Computed values

We ran r2SCAN+rVV10 on Mg3MnTe4 (space group P-4m2) and found that its shear modulus is 12.8 GPa, its Young's modulus is 34.7 GPa, its Poisson ratio is 0.35, its density is 4.04 g/cm³, its hydrostatic bulk modulus is 39.5 GPa and its universal anisotropy index is 0.95.

We ran r²SCAN on YPdIn (space group #189) and found that its electrons per atom (filled shells, Y 4d) is 2.0, its band centre from the Fermi level (filled shells, Y 4d) is -2.22 eV, its electrons per atom (filled shells, Pd 4d) is 9.3, its band centre from the Fermi level (filled shells, Pd 4d) is -3.31 eV, its electrons per atom (filled shells, In 5s) is 1.1 and its band centre from the Fermi level (filled shells, In 5s) is -5.81 eV.

When Np2H4S (space group R-3m) is calculated with r²SCAN, the energy of formation is -1.0 eV/atom.

We ran r²SCAN on NaYZn(SO4)3 (space group #161) and found that its hole mass (in the ab plane) is 2.5 m_e and its hole mass (along c) is 19 m_e.

When SrPd2Zn5 (space group #71) is calculated with r²SCAN, the plasma frequency is 5.55 eV, the rms Fermi velocity is 7.24 ×10⁵ m/s, the resistivity times mean free path is 12.5 ×10⁻¹⁶ Ω m², the lowest plasma frequency is 5.12 eV, the highest plasma frequency is 5.89 eV and the resistivity times mean free path along best axis is 10.6 ×10⁻¹⁶ Ω m².

When RhPtZn4Ge2 (space group #187) is calculated with r²SCAN, the colour CIELAB (L*) is 78, the colour CIELAB (a*) is -1, the colour CIELAB (b*) is 0.00 and the colour CIELAB (C*) is 1.

When ZnAu2(CN)8·8H2O (space group #2) is calculated with r2SCAN+rVV10, the gap slope with pressure is -131 meV/GPa, the calculated gap slope with log volume is 2.17 eV, the calculated least direct gap slope with log volume is 2.19 eV and the hydrostatic bulk modulus is 16.6 GPa.

We ran r²SCAN on La4RhSb (space group #15) and found that its interband ε2 (0.5 eV) is 71, its interband ε2 (0.75 eV) is 54, its interband ε2 (1 eV) is 40, its interband ε2 (1.25 eV) is 29, its interband ε2 (1.5 eV) is 22 and its interband ε2 (2 eV) is 15.

When Sr2PtSbO6 (space group #12) is calculated with r²SCAN, the net moment is 0.0 μB/atom.

When Y3PdAl2 (space group #123) is calculated with r²SCAN, the volume is 23 Å³/atom.

We ran r²SCAN on NaBa2CuO4 (space group P4/mmm) and found that its electron mass (in the ab plane) is 0.71 m_e and its electron mass (along c) is 36 m_e.

When α-Ta2C is calculated with r²SCAN, the mean Bader charge (Ta) is 1.00 e and the mean Bader charge (C) is -2.01 e.

When AgMg2GaTe4 (space group #121) is calculated with r2SCAN+rVV10, the hole mass (in the ab plane) is 0.83 m_e and the hole mass (along c) is 0.72 m_e.

We ran r²SCAN on B2 RhIn and found that its nearest neighbours (Rh–In) is 2.77 Å.

We ran r²SCAN on NiAuSb2 (space group P-3m1) and found that its shear modulus is 28.8 GPa, its Young's modulus is 79.1 GPa, its Poisson ratio is 0.37, its density is 10.2 g/cm³, its hydrostatic bulk modulus is 103 GPa and its universal anisotropy index is 0.73.

When ZrAl2Si (space group #139) is calculated with r²SCAN, the reflectance (450 nm) is 58 %, the reflectance (550 nm) is 55 %, the reflectance (633 nm) is 53 % and the reflectance (650 nm) is 52 %.